DFT results

Q: What does r²SCAN on HSE06 geometries give for a vacancy of Ge next to interstitial H in diamond-cubic Ge [Fd-3m] (at the measured lattice, charge 0, spin 1/2, about Cs symmetry, nucleus: Ge with 4 Ge at 2.45 Å, 4.14 Å from the atom with the most spin) (remark: probably depends on the cell's size; sensitive to the k-mesh; rough, as it's sensitive to the k-mesh; the isotropic part lacks core polarization)?
A: The ⁷³Ge Fermi contact hyperfine interaction is -6.92 MHz and the anisotropic ⁷³Ge hyperfine coupling constant b (A∥ = a + 2b) is -2.06 MHz.